First-principles data

LAK on r²SCAN geometries predicts that an O atom (bonded to 1 In, 1 Ga and 2 Zn at 1.94 to 2.28 Å) in amorphous InGaZnO4 (cooled at 270 K/ps) (defect-free, quenched sample 7) (remark: such values missed their lab check; a learned potential made the glass) has a quadrupole coupling C_Q of ¹⁷O of 2.36 MHz.